Relaxed structures from a DFT study of Mo substituting for Al at the coincidence interface of RuAl(110) with O-terminated α-quartz SiO2(0001)

They can include metastable forms and reference structures, such as a clean host or a free molecule. Learned potentials proposed many of the starting structures, and made any amorphous part.

A periodic cell (Al65MoO72Ru66Si30), relaxed in r2SCAN with the first 38 atoms held:
234
Lattice="0 8.4365 0 -14.9137 0 0 -0.4803 -0.4658 24.4985" pbc="T T T"
Si -7.204 1.386 21.048
Si -12.244 1.448 21.085
Si -4.684 5.603 21.059
Si -9.737 5.685 21.062
Si -2.287 1.564 21.209
Si -14.626 5.866 21.15
O -5.94 1.934 21.897
O -3.353 5.96 21.913
O -13.342 0.714 22.037
O -10.944 1.733 22.004
O -10.786 4.905 22.041
O -5.75 5.009 22.131
O -13.321 6.007 22.081
O -8.534 6.11 22.073
O -8.107 0.61 22.187
O -1.005 1.626 22.215
O -3.445 1.168 22.319
O -0.766 5.387 22.341
Al -2.356 5.418 23.339
Al -5.171 1.172 23.378
Al -14.395 1.254 23.397
Ru -10.044 3.383 23.498
Ru -6.549 3.363 23.513
Al -11.093 0.989 23.643
Al -8.234 5.227 23.639
Al -11.251 5.661 23.627
Ru -9.485 7.542 23.556
Ru -12.856 7.611 23.581
Ru -3.693 7.573 23.608
Al -8.305 1.555 23.715
Ru -0.801 3.388 23.709
Al -14.129 5.356 23.68
Ru -6.838 7.683 23.672
Al -2.236 1.227 23.808
Ru -3.743 3.349 23.796
Al -5.337 5.646 23.759
Ru -0.823 7.485 23.801
Ru -12.723 3.238 23.884
Ru -6.241 1.721 1.101
Ru -12.249 1.819 1.052
Ru -3.24 5.913 1.11
Ru -9.246 5.963 1.139
Ru -0.344 6.013 1.144
Ru -9.265 1.73 1.18
Ru -0.245 1.706 1.196
Ru -3.337 1.766 1.184
Al -7.774 3.844 1.155
Al -4.844 3.872 1.244
Ru -12.219 5.931 1.178
Ru -6.304 5.969 1.177
Al -10.744 8.052 1.158
Al -4.757 8.057 1.202
Al -1.742 3.823 1.292
Al -13.816 3.899 1.321
Al -10.635 3.88 1.31
Al -13.652 8.064 1.263
Al -7.78 8.072 1.256
Al -1.863 8.11 1.279
Al -13.695 1.735 3.325
Al -10.758 1.747 3.307
Al -7.739 1.722 3.282
Al -4.81 1.749 3.309
Al -1.791 1.735 3.307
Ru -12.226 3.848 3.334
Ru -9.219 3.833 3.342
Ru -3.293 3.842 3.303
Ru -6.305 3.862 3.278
Al -10.726 5.947 3.317
Al -13.724 5.963 3.317
Al -7.791 5.976 3.306
Al -4.755 5.954 3.269
Al -1.803 5.963 3.314
Ru -12.208 8.061 3.312
Ru -9.269 8.073 3.304
Ru -6.263 8.061 3.316
Ru -3.304 8.074 3.317
Ru -0.295 8.065 3.31
Ru -0.301 3.847 3.365
Al -4.818 3.859 5.348
Ru -6.277 1.744 5.418
Ru -9.247 1.762 5.448
Ru -3.291 1.764 5.418
Ru -0.288 1.755 5.444
Al -10.772 3.843 5.425
Al -13.662 3.852 5.436
Al -7.715 3.857 5.431
Al -1.817 3.85 5.412
Ru -0.31 5.943 5.439
Ru -6.263 5.975 5.391
Ru -3.285 5.959 5.414
Al -13.756 8.057 5.403
Al -10.7 8.066 5.413
Al -7.794 8.073 5.406
Al -4.765 8.082 5.426
Al -1.783 8.08 5.397
Ru -12.234 1.706 5.46
Ru -9.252 5.933 5.457
Ru -12.221 5.972 5.469
Al -10.776 1.736 7.527
Al -7.741 1.735 7.529
Al -4.768 1.745 7.521
Al -1.792 1.72 7.489
Ru -3.353 3.889 7.517
Ru -0.31 3.86 7.536
Al -13.749 5.936 7.515
Al -7.73 5.99 7.475
Al -4.782 6.022 7.471
Al -1.798 6.032 7.528
Ru -6.296 8.101 7.497
Ru -3.235 8.096 7.52
Al -13.711 1.759 7.554
Ru -9.212 3.839 7.581
Ru -6.257 3.855 7.585
Al -10.738 5.937 7.555
Ru -12.262 8.048 7.551
Ru -9.326 8.075 7.641
Ru -0.255 8.072 7.599
Ru -12.173 3.83 7.701
Mo -1.891 3.929 9.443
Al -4.769 8.192 9.426
Ru -9.298 1.665 9.608
Ru -9.162 6.034 9.603
Ru -6.241 5.972 9.601
Ru -0.328 1.71 9.667
Ru -6.219 1.807 9.72
Al -13.921 3.834 9.668
Ru -7.839 3.896 9.687
Al -4.791 3.879 9.747
Ru -12.33 5.842 9.683
Ru -13.579 8.032 9.695
Ru -11.005 8.052 9.737
Al -7.574 8.111 9.662
Al -1.786 8.064 9.687
Ru -3.19 1.801 9.763
Ru -10.398 3.879 9.838
Ru -3.374 6.046 9.759
Ru -0.325 5.965 9.771
Ru -12.274 1.778 9.857
Al -7.807 1.881 11.521
Ru -12.201 3.589 11.485
Ru -9.283 7.886 11.474
Al -10.807 5.925 11.628
Al -4.907 6.728 11.6
Al -4.688 1.564 11.729
Al -1.47 2.545 11.724
Al -1.979 5.639 11.744
Al -14.061 1.083 11.79
Al -7.604 5.942 11.762
Al -13.594 6.276 11.934
Al -10.49 1.812 11.977
O -4.668 -0.042 12.659
O -2.256 3.958 12.664
O -13.553 4.62 12.845
O -7.633 4.557 12.814
O -14.467 7.986 12.803
O -8.92 2.387 12.903
O -11.97 6.631 12.945
O -6.297 6.682 12.898
O -14.917 2.343 12.98
O -10.448 0.373 13.081
O -4.554 2.661 13.08
O -1.797 6.621 13.155
Si -8.408 3.639 13.829
Si -3.471 3.599 13.758
Si -0.815 7.655 13.845
Si -5.724 7.895 13.822
Si -14.069 3.468 13.869
Si -11.249 7.71 13.947
O -6.811 0.543 14.311
O -1.677 0.509 14.345
O -4.169 4.946 14.321
O -9.649 4.4 14.553
O -12.919 2.672 14.72
O -12.36 0.083 14.796
O -14.977 4.302 14.916
O -2.728 2.855 14.984
O -7.441 3.016 14.976
O -10.231 6.942 14.952
O -15.034 6.99 15.146
O -4.969 7.301 15.114
Si -12.339 1.46 15.644
Si -2.107 1.494 15.564
Si -7.075 1.566 15.571
Si -4.472 5.847 15.634
Si -9.672 5.597 15.653
Si -14.653 5.595 15.838
O -10.827 1.75 16.148
O -13.085 5.654 16.213
O -8.169 5.826 16.212
O -5.714 1.682 16.42
O -0.784 1.869 16.397
O -3.093 6.036 16.443
O -8.299 1.03 16.482
O -3.192 0.849 16.575
O -5.622 5.213 16.586
O -10.619 5.163 16.887
O -13.248 1.208 16.951
Si -9.704 1.314 17.246
O -0.598 5.425 17.184
Si -7.059 5.406 17.323
Si -4.553 1.136 17.399
Si -12.1 5.417 17.471
Si -14.72 1.382 17.572
Si -2.135 5.541 17.638
O -10.118 -0.05 18.021
O -4.991 -0.252 18.08
O -7.467 4.038 18.087
O -2.596 4.084 18.128
O -0.357 -0.006 18.184
O -9.565 2.514 18.318
O -12.602 4.116 18.283
O -6.99 6.576 18.436
O -12.099 6.704 18.448
O -4.337 2.217 18.586
O -14.667 2.496 18.736
O -2.185 6.61 18.849
Si -8.568 3.48 19.15
Si -6.028 7.629 19.187
Si -11.098 7.764 19.157
Si -3.54 3.439 19.255
Si -13.641 3.559 19.386
Si -1.223 7.787 19.381
O -6.892 0.395 19.812
O -11.963 0.53 19.789
O -4.532 4.556 19.835
O -9.346 4.719 19.821
O -14.523 4.76 19.998
O -2.172 0.453 20.065
O -7.915 2.658 20.364
O -10.3 7.032 20.353
O -5.216 6.97 20.4
O -2.616 2.96 20.501
O -15.121 7.246 20.508
O -12.829 2.867 20.583

A periodic cell (Al65MoO72Ru66Si30), relaxed in r2SCAN with the first 38 atoms held:
234
Lattice="0 8.4365 0 -14.9137 0 0 -0.4803 -0.4658 24.4985" pbc="T T T"
Si -7.204 1.386 21.048
Si -12.244 1.448 21.085
Si -4.684 5.603 21.059
Si -9.737 5.685 21.062
Si -2.287 1.564 21.209
Si -14.626 5.866 21.15
O -5.94 1.934 21.897
O -3.353 5.96 21.913
O -13.342 0.714 22.037
O -10.944 1.733 22.004
O -10.786 4.905 22.041
O -5.75 5.009 22.131
O -13.321 6.007 22.081
O -8.534 6.11 22.073
O -8.107 0.61 22.187
O -1.005 1.626 22.215
O -3.445 1.168 22.319
O -0.766 5.387 22.341
Al -2.356 5.418 23.339
Al -5.171 1.172 23.378
Al -14.395 1.254 23.397
Ru -10.044 3.383 23.498
Ru -6.549 3.363 23.513
Al -11.093 0.989 23.643
Al -8.234 5.227 23.639
Al -11.251 5.661 23.627
Ru -9.485 7.542 23.556
Ru -12.856 7.611 23.581
Ru -3.693 7.573 23.608
Al -8.305 1.555 23.715
Ru -0.801 3.388 23.709
Al -14.129 5.356 23.68
Ru -6.838 7.683 23.672
Al -2.236 1.227 23.808
Ru -3.743 3.349 23.796
Al -5.337 5.646 23.759
Ru -0.823 7.485 23.801
Ru -12.723 3.238 23.884
Ru -6.244 1.72 1.102
Ru -12.249 1.818 1.054
Ru -3.241 5.914 1.108
Ru -9.247 5.962 1.138
Ru -0.345 6.015 1.142
Ru -9.266 1.731 1.183
Ru -0.244 1.703 1.197
Ru -3.339 1.764 1.184
Al -7.772 3.845 1.161
Al -4.844 3.871 1.24
Ru -12.22 5.932 1.179
Ru -6.304 5.969 1.177
Al -10.743 8.054 1.161
Al -4.76 8.058 1.197
Al -1.739 3.822 1.288
Al -13.819 3.899 1.321
Al -10.641 3.879 1.311
Al -13.649 8.064 1.261
Al -7.783 8.072 1.258
Al -1.865 8.11 1.277
Al -13.69 1.732 3.329
Al -10.764 1.746 3.314
Al -7.738 1.726 3.291
Al -4.819 1.748 3.305
Al -1.79 1.73 3.299
Ru -12.238 3.848 3.337
Ru -9.228 3.831 3.337
Ru -3.287 3.837 3.3
Ru -6.294 3.862 3.279
Al -10.727 5.947 3.312
Al -4.747 5.95 3.258
Al -13.732 5.96 3.313
Al -7.797 5.972 3.302
Al -1.805 5.962 3.304
Ru -12.209 8.058 3.316
Ru -9.268 8.077 3.312
Ru -6.262 8.058 3.317
Ru -3.311 8.073 3.311
Ru -0.293 8.064 3.303
Ru -0.307 3.843 3.37
Ru -6.273 1.745 5.431
Ru -3.297 1.742 5.394
Ru -0.29 1.737 5.429
Al -10.794 3.837 5.409
Al -1.823 3.845 5.432
Al -7.717 3.852 5.397
Al -4.777 3.854 5.358
Ru -6.247 5.969 5.371
Ru -3.281 5.969 5.402
Ru -0.326 5.954 5.422
Al -13.755 8.055 5.407
Al -10.705 8.063 5.428
Al -7.786 8.073 5.418
Al -4.772 8.08 5.435
Al -1.784 8.078 5.386
Ru -12.236 1.699 5.481
Ru -9.253 1.756 5.46
Al -13.691 3.843 5.454
Ru -9.262 5.934 5.451
Ru -12.234 5.97 5.458
Al -7.693 5.992 7.404
Al -7.755 1.718 7.548
Al -4.744 1.744 7.547
Al -1.814 1.764 7.459
Ru -6.256 3.843 7.527
Ru -0.309 3.844 7.52
Ru -9.25 3.85 7.517
Ru -3.354 3.87 7.501
Al -13.79 5.93 7.472
Al -10.763 5.95 7.537
Al -4.754 6.004 7.467
Ru -6.282 8.099 7.523
Ru -3.213 8.08 7.501
Al -10.765 1.729 7.576
Al -13.73 1.76 7.581
Al -1.803 5.963 7.565
Ru -12.254 8.046 7.58
Ru -0.275 8.071 7.586
Ru -12.175 3.833 7.695
Ru -9.319 8.067 7.67
Al -4.71 8.21 9.442
Ru -7.828 3.956 9.534
Al -1.865 3.967 9.457
Ru -9.088 6.087 9.542
Al -13.952 3.772 9.646
Ru -6.236 5.979 9.591
Ru -9.267 1.658 9.698
Ru -0.42 1.706 9.683
Ru -6.246 1.826 9.734
Al -4.753 3.848 9.676
Ru -12.416 5.79 9.66
Ru -13.618 8.018 9.685
Al -1.791 7.993 9.687
Al -7.544 8.147 9.739
Ru -3.143 1.784 9.766
Ru -10.43 3.879 9.791
Ru -0.289 5.944 9.809
Ru -3.398 6.024 9.766
Ru -10.982 8.021 9.792
Ru -12.254 1.766 9.869
Mo -10.744 5.908 11.382
Ru -12.248 3.607 11.51
Al -7.729 2.527 11.556
Al -4.914 6.679 11.604
Ru -9.207 7.855 11.587
Al -4.711 1.556 11.71
Al -1.473 2.593 11.74
Al -1.987 5.658 11.735
Al -14.078 1.098 11.771
Al -7.579 5.847 11.762
Al -10.482 1.8 11.946
Al -13.618 6.332 11.993
O -4.765 -0.081 12.621
O -2.275 3.973 12.668
O -7.504 4.238 12.656
O -14.498 8.008 12.806
O -8.991 2.39 12.945
O -13.545 4.662 12.875
O -12.025 6.703 12.944
O -14.91 2.377 12.977
O -6.314 6.558 12.96
O -10.442 0.385 13.085
O -4.531 2.611 13.096
O -1.826 6.633 13.162
Si -3.477 3.59 13.766
Si -0.845 7.67 13.847
Si -5.772 7.843 13.819
Si -14.069 3.499 13.88
Si -8.404 3.601 13.858
Si -11.28 7.747 13.944
O -6.851 0.495 14.327
O -1.699 0.532 14.339
O -4.2 4.924 14.328
O -9.54 4.557 14.469
O -12.919 2.721 14.747
O -12.387 0.138 14.783
O -14.998 4.321 14.919
O -2.725 2.875 15.005
O -7.468 2.99 15.02
O -10.278 7.002 14.987
O -15.058 7.009 15.148
O -4.968 7.297 15.106
Si -7.087 1.522 15.587
Si -2.108 1.507 15.572
Si -4.483 5.841 15.633
Si -12.344 1.495 15.654
Si -9.665 5.672 15.653
Si -14.669 5.615 15.839
O -10.822 1.766 16.148
O -13.099 5.677 16.206
O -8.179 5.894 16.249
O -5.717 1.656 16.415
O -0.775 1.868 16.394
O -3.104 6.026 16.441
O -8.306 1.003 16.507
O -3.186 0.855 16.586
O -5.641 5.22 16.586
O -10.632 5.136 16.832
O -13.239 1.228 16.968
O -0.605 5.438 17.189
Si -9.715 1.31 17.256
Si -7.066 5.421 17.341
Si -4.552 1.131 17.403
Si -12.103 5.407 17.449
Si -14.719 1.385 17.577
Si -2.143 5.542 17.64
O -10.136 -0.055 18.02
O -4.986 -0.257 18.086
O -7.489 4.042 18.074
O -2.597 4.084 18.131
O -15.268 -0.006 18.183
O -9.573 2.506 18.329
O -12.611 4.105 18.256
O -12.084 6.68 18.444
O -6.982 6.569 18.471
O -4.35 2.223 18.581
O -14.678 2.498 18.744
O -2.196 6.617 18.846
Si -8.575 3.478 19.152
Si -6.019 7.633 19.201
Si -11.106 7.755 19.161
Si -3.546 3.44 19.255
Si -13.639 3.559 19.378
Si -1.226 7.787 19.379
O -6.888 0.4 19.81
O -11.974 0.517 19.793
O -4.537 4.562 19.828
O -9.352 4.72 19.818
O -14.513 4.764 19.994
O -2.171 0.458 20.061
O -7.911 2.661 20.361
O -10.298 7.033 20.354
O -5.207 6.982 20.415
O -2.626 2.96 20.502
O -15.126 7.243 20.505
O -12.818 2.866 20.568

A periodic cell (Al65MoO72Ru66Si30), relaxed in r2SCAN with the first 38 atoms held:
234
Lattice="0 8.4365 0 -14.9137 0 0 -0.4803 -0.4658 24.4985" pbc="T T T"
Si -7.204 1.386 21.048
Si -12.244 1.448 21.085
Si -4.684 5.603 21.059
Si -9.737 5.685 21.062
Si -2.287 1.564 21.209
Si -14.626 5.866 21.15
O -5.94 1.934 21.897
O -3.353 5.96 21.913
O -13.342 0.714 22.037
O -10.944 1.733 22.004
O -10.786 4.905 22.041
O -5.75 5.009 22.131
O -13.321 6.007 22.081
O -8.534 6.11 22.073
O -8.107 0.61 22.187
O -1.005 1.626 22.215
O -3.445 1.168 22.319
O -0.766 5.387 22.341
Al -2.356 5.418 23.339
Al -5.171 1.172 23.378
Al -14.395 1.254 23.397
Ru -10.044 3.383 23.498
Ru -6.549 3.363 23.513
Al -11.093 0.989 23.643
Al -8.234 5.227 23.639
Al -11.251 5.661 23.627
Ru -9.485 7.542 23.556
Ru -12.856 7.611 23.581
Ru -3.693 7.573 23.608
Al -8.305 1.555 23.715
Ru -0.801 3.388 23.709
Al -14.129 5.356 23.68
Ru -6.838 7.683 23.672
Al -2.236 1.227 23.808
Ru -3.743 3.349 23.796
Al -5.337 5.646 23.759
Ru -0.823 7.485 23.801
Ru -12.723 3.238 23.884
Ru -6.243 1.72 1.103
Ru -12.247 1.819 1.052
Ru -3.242 5.913 1.108
Ru -9.245 5.961 1.137
Ru -0.343 6.012 1.143
Ru -9.264 1.73 1.182
Ru -0.244 1.704 1.195
Ru -3.339 1.764 1.183
Al -7.77 3.844 1.162
Al -4.846 3.87 1.243
Ru -12.217 5.93 1.176
Ru -6.303 5.968 1.175
Al -10.741 8.052 1.157
Al -4.759 8.058 1.197
Al -1.74 3.823 1.291
Al -13.816 3.898 1.322
Al -10.637 3.878 1.312
Al -13.65 8.064 1.258
Al -7.781 8.071 1.256
Al -1.863 8.108 1.275
Al -13.691 1.734 3.319
Al -10.758 1.746 3.309
Al -7.738 1.724 3.288
Al -4.814 1.748 3.304
Al -1.791 1.733 3.296
Ru -12.228 3.846 3.339
Ru -9.22 3.831 3.344
Ru -3.293 3.84 3.303
Ru -6.296 3.861 3.288
Al -10.723 5.946 3.309
Al -13.726 5.96 3.305
Al -7.786 5.973 3.297
Al -4.757 5.951 3.26
Al -1.802 5.961 3.3
Ru -12.206 8.06 3.307
Ru -9.267 8.074 3.307
Ru -6.261 8.06 3.315
Ru -3.307 8.073 3.308
Ru -0.292 8.066 3.301
Ru -0.304 3.843 3.369
Ru -6.27 1.746 5.423
Ru -3.292 1.742 5.394
Ru -0.289 1.741 5.421
Al -10.772 3.84 5.43
Al -1.828 3.848 5.423
Al -7.718 3.851 5.431
Al -4.788 3.855 5.38
Ru -9.238 5.937 5.439
Ru -12.225 5.967 5.439
Ru -6.262 5.967 5.39
Ru -3.29 5.969 5.387
Ru -0.312 5.95 5.409
Al -13.753 8.053 5.403
Al -10.705 8.063 5.421
Al -7.786 8.077 5.412
Al -4.769 8.078 5.421
Al -1.776 8.074 5.388
Ru -12.238 1.699 5.46
Ru -9.251 1.761 5.455
Al -13.676 3.846 5.458
Al -10.791 1.727 7.538
Al -7.74 1.721 7.532
Al -4.745 1.755 7.531
Al -1.801 1.753 7.465
Ru -3.351 3.871 7.502
Ru -0.314 3.856 7.505
Al -13.765 5.92 7.477
Al -10.71 5.942 7.483
Al -7.727 5.997 7.477
Al -4.758 5.992 7.463
Al -1.819 5.971 7.501
Ru -6.272 8.097 7.5
Ru -3.218 8.081 7.492
Al -13.729 1.764 7.56
Ru -9.205 3.84 7.597
Ru -6.283 3.849 7.581
Ru -12.271 8.018 7.564
Ru -9.315 8.078 7.639
Ru -0.251 8.054 7.599
Ru -12.153 3.844 7.695
Al -1.865 3.954 9.443
Al -4.707 8.203 9.424
Ru -9.298 1.689 9.607
Al -13.951 3.825 9.604
Ru -12.306 5.893 9.59
Ru -9.186 6.05 9.598
Ru -6.216 5.975 9.591
Ru -0.401 1.736 9.677
Ru -6.222 1.803 9.715
Ru -7.805 3.92 9.693
Al -4.748 3.853 9.685
Al -1.804 8.038 9.663
Ru -13.596 8.115 9.73
Al -7.558 8.107 9.65
Ru -3.153 1.794 9.761
Ru -3.373 6.028 9.77
Ru -0.313 5.978 9.805
Ru -11.009 8.112 9.751
Ru -12.297 1.835 9.885
Ru -10.381 3.88 9.854
Ru -12.3 3.776 11.435
Ru -9.282 7.951 11.444
Al -7.813 1.905 11.522
Al -10.798 5.954 11.618
Mo -13.696 6.121 11.584
Al -4.89 6.742 11.602
Al -4.673 1.578 11.716
Al -1.505 2.576 11.738
Al -7.604 5.979 11.747
Al -14.145 1.066 11.817
Al -2.033 5.653 11.773
Al -10.528 1.897 11.983
O -4.658 -0.028 12.651
O -2.283 3.977 12.667
O -7.629 4.591 12.797
O -14.574 8.071 12.836
O -8.932 2.439 12.891
O -6.296 6.71 12.881
O -14.955 2.368 12.984
O -13.444 4.548 13.007
O -11.812 6.609 12.966
O -10.452 0.442 13.071
O -4.55 2.655 13.086
O -1.866 6.635 13.179
Si -3.487 3.606 13.776
Si -8.403 3.68 13.821
Si -5.719 7.915 13.815
Si -11.179 7.726 13.948
Si -0.872 7.666 13.867
Si -14.095 3.418 13.951
O -6.804 0.566 14.304
O -4.195 4.949 14.33
O -1.748 0.508 14.38
O -9.633 4.45 14.546
O -12.329 0.023 14.818
O -12.984 2.574 14.784
O -2.736 2.876 15.005
O -7.438 3.037 14.961
O -15.016 4.283 14.958
O -10.121 7.023 14.97
O -4.976 7.31 15.11
O -15.085 6.984 15.158
Si -2.126 1.51 15.591
Si -7.08 1.587 15.564
Si -4.476 5.86 15.641
Si -12.354 1.381 15.686
Si -9.648 5.64 15.657
Si -14.679 5.598 15.849
O -10.851 1.73 16.18
O -13.11 5.662 16.217
O -8.15 5.823 16.238
O -5.726 1.701 16.425
O -0.779 1.863 16.4
O -3.091 6.048 16.442
O -8.306 1.048 16.469
O -3.203 0.882 16.619
O -5.609 5.224 16.611
O -10.629 5.2 16.863
O -13.26 1.111 16.991
O -0.608 5.431 17.209
Si -9.704 1.31 17.254
Si -7.047 5.398 17.347
Si -4.579 1.148 17.418
Si -12.11 5.428 17.461
Si -14.733 1.357 17.584
Si -2.15 5.535 17.644
O -10.099 -0.057 18.037
O -5.016 -0.252 18.074
O -7.455 4.023 18.099
O -2.624 4.071 18.11
O -0.408 -0.015 18.191
O -9.564 2.514 18.323
O -12.598 4.12 18.276
O -6.993 6.558 18.472
O -12.102 6.707 18.451
O -4.376 2.215 18.619
O -14.657 2.486 18.735
O -2.214 6.586 18.872
Si -8.567 3.477 19.155
Si -6.032 7.626 19.198
Si -11.097 7.763 19.16
Si -3.552 3.435 19.256
Si -13.635 3.559 19.38
Si -1.254 7.769 19.393
O -6.897 0.395 19.814
O -11.96 0.53 19.791
O -4.534 4.559 19.836
O -9.343 4.722 19.82
O -14.518 4.758 20
O -2.196 0.438 20.08
O -7.922 2.659 20.375
O -10.305 7.031 20.36
O -5.209 6.979 20.409
O -2.612 2.958 20.493
O -15.133 7.242 20.51
O -12.824 2.867 20.579

A slab (Al65MoO72Ru66Si30, net moment 2.1 μB), relaxed in r2SCAN with the first 38 atoms held:
234
Lattice="0 8.4365 0 -14.9137 0 0 0 0 36.77" pbc="T T F"
Si -7.204 1.386 15.148
Si -12.244 1.448 15.185
Si -4.684 5.603 15.159
Si -9.737 5.685 15.162
Si -14.626 5.866 15.25
Si -2.287 1.564 15.309
O -5.94 1.934 15.997
O -3.353 5.96 16.013
O -13.342 0.714 16.137
O -10.944 1.733 16.104
O -10.786 4.905 16.141
O -5.75 5.009 16.231
O -13.321 6.007 16.181
O -8.534 6.11 16.173
O -8.107 0.61 16.287
O -1.005 1.626 16.315
O -3.445 1.168 16.419
O -0.766 5.387 16.441
Al -2.356 5.418 17.439
Al -5.171 1.172 17.478
Al -14.395 1.254 17.497
Ru -10.044 3.383 17.598
Ru -6.549 3.363 17.613
Al -11.093 0.989 17.743
Al -8.234 5.227 17.739
Al -11.251 5.661 17.727
Ru -9.485 7.542 17.656
Ru -12.856 7.611 17.681
Ru -3.693 7.573 17.708
Al -8.305 1.555 17.815
Ru -0.801 3.388 17.809
Al -14.129 5.356 17.78
Ru -6.838 7.683 17.772
Al -2.236 1.227 17.909
Ru -3.743 3.349 17.896
Al -5.337 5.646 17.859
Ru -0.823 7.485 17.901
Ru -12.723 3.238 17.984
O -13.851 2.838 6.516
O -3.94 2.79 6.52
O -1.363 6.989 6.505
O -8.907 2.719 6.586
O -11.407 6.955 6.597
O -6.419 6.984 6.591
O -14.807 1.983 7.496
O -4.861 2.013 7.595
O -12.311 6.102 7.625
O -2.321 6.218 7.552
O -9.785 1.904 7.669
O -7.321 6.194 7.673
Si -13.894 3.189 8.094
Si -8.885 3.176 8.137
Si -3.903 3.24 8.072
Si -6.386 7.44 8.142
Si -1.37 7.438 8.057
Si -11.424 7.354 8.165
O -2.023 0.367 8.549
O -9.602 4.503 8.648
O -4.53 4.609 8.582
O -12.162 0.229 8.693
O -7.046 0.357 8.651
O -14.597 4.505 8.655
O -2.671 2.877 9.045
O -12.681 2.799 9.082
O -7.62 2.885 9.101
O -10.179 7.028 9.141
O -5.139 7.108 9.112
O -0.158 7.074 9.058
Si -2.125 1.498 9.686
Si -14.579 5.693 9.74
Si -4.608 5.717 9.746
Si -12.166 1.428 9.768
Si -7.102 1.506 9.776
Si -9.632 5.644 9.783
O -10.678 1.659 10.346
O -13.098 5.897 10.348
O -0.686 1.807 10.356
O -8.163 5.869 10.413
O -3.164 5.987 10.425
O -5.651 1.75 10.451
O -3.145 0.978 10.83
O -8.156 1.051 10.916
O -5.642 5.191 10.874
O -13.168 1.053 10.991
O -10.643 5.182 10.966
O -0.664 5.326 10.96
Si -4.581 1.187 11.531
Si -9.639 1.252 11.515
Si -7.1 5.387 11.538
Si -14.644 1.339 11.579
Si -12.116 5.462 11.561
Si -2.138 5.508 11.582
O -5.073 8.215 12.143
O -0.334 0.001 12.245
O -7.545 3.987 12.212
O -2.606 4.081 12.177
O -10.071 8.3 12.213
O -12.646 4.136 12.306
O -9.653 2.457 12.59
O -12.093 6.668 12.631
O -4.419 2.253 12.74
O -14.619 2.487 12.719
O -7.03 6.535 12.671
O -2.111 6.603 12.78
Si -8.616 3.459 13.312
Si -3.534 3.455 13.337
Si -6.039 7.633 13.307
Si -11.106 7.739 13.321
Si -13.642 3.555 13.438
Si -1.216 7.783 13.425
O -6.902 0.408 13.913
O -11.974 0.524 13.894
O -4.506 4.581 13.928
O -9.375 4.741 13.912
O -14.522 4.74 14.098
O -2.16 0.431 14.164
O -7.92 2.687 14.529
O -5.181 6.995 14.503
O -10.321 7.054 14.541
O -12.827 2.853 14.633
O -2.596 2.951 14.567
O -0.221 7.22 14.565
Ru -12.733 1.354 19.648
Ru -6.721 1.247 19.701
Ru -3.725 5.443 19.713
Ru -9.725 5.492 19.737
Ru -0.829 5.542 19.744
Ru -0.732 1.233 19.795
Ru -9.741 1.26 19.776
Ru -3.823 1.292 19.782
Al -8.246 3.376 19.758
Al -5.329 3.402 19.845
Ru -12.699 5.441 19.76
Ru -6.783 5.499 19.776
Al -11.222 7.583 19.756
Al -5.239 7.584 19.802
Al -14.317 3.423 19.93
Al -11.105 3.403 19.914
Al -2.228 3.352 19.894
Al -14.136 7.594 19.856
Al -8.263 7.599 19.859
Al -2.346 7.638 19.882
Al -8.216 1.248 21.875
Al -14.183 1.267 21.916
Al -11.24 1.277 21.892
Al -5.293 1.275 21.908
Al -2.283 1.258 21.894
Ru -12.709 3.38 21.928
Ru -9.695 3.366 21.942
Ru -6.782 3.383 21.893
Ru -3.783 3.369 21.911
Al -14.215 5.49 21.896
Al -11.205 5.478 21.9
Al -8.259 5.505 21.902
Al -5.249 5.477 21.871
Al -2.291 5.492 21.914
Ru -12.694 7.592 21.902
Ru -9.75 7.602 21.912
Ru -6.742 7.588 21.921
Ru -3.791 7.596 21.924
Ru -0.778 7.593 21.916
Ru -0.796 3.374 21.97
Ru -12.717 1.249 24.034
Ru -9.725 1.277 24.014
Ru -6.758 1.265 24.022
Ru -3.776 1.261 24.006
Ru -0.787 1.266 24.015
Al -14.16 3.373 24.037
Al -11.234 3.374 24.029
Al -8.217 3.377 24.046
Al -5.293 3.372 23.996
Al -2.312 3.375 24.013
Ru -12.721 5.498 24.028
Ru -9.728 5.471 24.027
Ru -6.745 5.485 24.009
Ru -3.785 5.49 24.01
Ru -0.784 5.483 24.016
Al -14.214 7.592 24.03
Al -11.218 7.592 24.034
Al -8.261 7.591 24.032
Al -5.261 7.596 24.043
Al -2.265 7.591 24.029
Al -11.223 1.272 26.036
Al -11.232 5.478 26.036
Al -8.23 1.236 26.091
Al -2.282 1.248 26.094
Al -14.228 1.278 26.095
Al -5.255 1.261 26.124
Ru -3.819 3.376 26.08
Ru -0.774 3.376 26.091
Al -14.224 5.471 26.096
Al -8.22 5.515 26.086
Al -5.26 5.49 26.126
Al -2.282 5.502 26.094
Ru -6.749 7.595 26.145
Ru -3.739 7.593 26.134
Ru -9.683 3.377 26.239
Ru -6.806 3.374 26.195
Ru -9.823 7.591 26.242
Ru -0.731 7.593 26.233
Ru -12.682 3.374 26.32
Ru -12.772 7.594 26.273
Al -2.328 3.375 27.979
Ru -9.778 1.195 28.139
Ru -12.657 1.321 28.143
Ru -12.657 5.428 28.143
Ru -9.777 5.555 28.134
Al -5.255 3.375 28.171
Al -8.144 7.594 28.217
Al -5.219 7.595 28.157
Ru -6.747 1.28 28.263
Ru -3.718 1.269 28.323
Ru -0.793 1.276 28.28
Ru -6.748 5.471 28.263
Ru -3.72 5.479 28.324
Ru -0.792 5.473 28.28
Al -2.273 7.591 28.261
Mo -14.335 3.372 28.367
Ru -8.356 3.375 28.439
Ru -10.925 3.377 28.522
Ru -14.092 7.594 28.496
Ru -11.455 7.592 28.495
Al -5.252 1.269 30.134
Al -5.254 5.491 30.135
Al -14.115 1.155 30.205
Al -8.342 1.427 30.162
Al -2.222 1.998 30.231
Ru -12.738 3.375 30.217
Al -2.225 4.752 30.229
Al -8.345 5.318 30.161
Al -14.114 5.594 30.204
Ru -9.634 7.592 30.226
Al -11.213 1.218 30.265
Al -11.212 5.532 30.265
